crystal & case & functional & remark & initial-state Ga 1s binding energy relative to the average for gallium in the defect-free film [eV] & ΔE_B(Ga 1s, initial state) with respect to the same site in the defect-free cell [eV] \\
\hline
amorphous-phase InGaZnO4 & Ga atom (bonded to 4 O; 3.63 Å from the defect) at interstitial H (charge -1; as H on metal; nearest metals In at 1.7 Å, Ga at 1.9 Å, Ga at 2.9 Å, In at 3.4 Å and In at 3.5 Å) & DFT (r2SCAN) & not checked against measurements; a learned potential made the glass; usually not the lowest form at this charge; without the cell's charged background, about 0.2 eV higher per unit of positive charge; with the core hole its sign may differ & -0.11 & -0.19 \\